We ran HISS on an O vacancy near the interface of Al2O3 on In-terminated InP(001) (5.8 Å into the amorphous Al2O3 from interface 2, the lower cation-terminated (001) face of InP against Al2O3, at a site bonded to 3 Al) (remark: one site in one model; a nearby site is lower; a lower state of another sort isn't counted; not converged with the cell's size; a lower structure may be missing; the same calculation in HSE06 missed its lab check) and found that its transition level above valence band of InP (+2/+1) is 1.34 eV.